Calculated properties

crystal	case	method	remark	min E_seg vs. substitutional solute in bulk RuAl (E_seg < 0: segregation favored) [eV]
Ti substituting for Al at the coincidence interface of RuAl(110) with O-terminated α-quartz SiO2(0001)	one solute atom per 1.26 nm², matched at 10:6 surface cells, rotated by 0°, SiO2 strained by 1.1% and -1%	RPBE	not checked against measurements; an idealized interface, with no sites tried inside the SiO2; the partner has distorted; the host has moments that may be an artifact; the interface was relaxed in a higher electronic state	-0.31
P_Al at the RuAl(110)//Ti(0001) CSL interface	1 solute per 1.26 nm², 10:18 surface unit cell match, twist angle 5.3°, Ti strain -2.2% and -4.2%	RPBE	not checked against measurements; an idealized interface, with no sites tried inside the Ti	-0.18